Cs2RbNbOF5 [I4mm], Ta substituting for Nb, 1 in 4 / HSE (remark: doubtful: a missing or small moment may come from starting with too little spin, or none) / substitution energy E_sub: -0.12 eV